DFT results

Calculations on CoPt2Ni (Pmmm) with PBE yield a DOS near EF (about ±0.4 eV) of 1.226 states/eV per atom, a spin polarization around the Fermi energy of -46.45 % and a largest on-site spin moment of 1.911 μ_B.

With r2SCAN, we obtain for a (110) slab of lithium aluminide (LiAl) (about 11 Å thick, with cadmium in place of the outermost lithium) a work function Φ of 3.78 eV.

Calculations on the point defect C_N (site 1 of 6) in trigonal Ga3AlN3As (P3m1) (C doping level: 16.7%) with PBEsol yield a DOS near EF (about ±0.4 eV) of 0.128 states/eV per atom.

With PBE, we obtain for orthorhombic TaVO4 (010) (Cmmm) (d_slab = 10.1 Å) a surface formation energy of 0.50 J/m².